Computed values

HSE06 ΔSCF on r²SCAN geometries predicts that a Ga atom (neighbours O at 1.80, 1.85, 1.87 and 1.99 Å; nearest metal Zn at 2.86 Å; 2.53 Å from the defect) at an O vacancy (charge +2; the missing O was bonded to 1 In, 1 Ga and 1 Zn; nearest metals In at 1.8 Å, Zn at 2.1 Å, Ga at 2.5 Å, Zn at 2.8 Å and Zn at 3.1 Å) in InGaZnO4 in a low-density amorphous state at 5.24 g/cm³ (remark: not checked against measurements; a learned potential made the glass; includes a lasting rearrangement of the glass; without the cell's charged background, about 0.2 eV higher per unit of positive charge) has a Ga 2p chemical shift in binding energy, referenced to the average of all Ga sites in the defect-free film of 0.50 eV.